First-principles data

Compound  Case  Functional  Remark  Quadrupole coupling C_Q of ⁶⁷Zn [MHz]
amorphous form of InGaZnO4  Zn atom (bonded to 4 O; 3.67 Å from the defect) at interstitial H (charge -1; as a hydroxyl; nearest metals Ga at 2.7 Å, In at 2.8 Å, In at 2.8 Å, Zn at 2.9 Å and In at 2.9 Å)  LAK on r2SCAN geometries  such values missed their lab check; a learned potential made the glass; it may ionize in a larger cell; metals trap two of the electrons, and in HSE06 such forms are almost never as stable as charge +1  20.2